Computed values

Formula; Case; Theory; Remark; Most stable defect charge state with the Fermi energy at the valence-band maximum of In0.5Ga0.5As [e]; q(EF = E_CBM), In0.5Ga0.5As [e]
V_In near the interface of coherently strained In0.5Ga0.5As on InP(001); depth 5.1 Å in In0.5Ga0.5As from interface 1, 4 As nearest neighbours; HSE06; "one site in one model; shallow levels aren't counted; the defect moves or rebonds away from this site"; 3; -2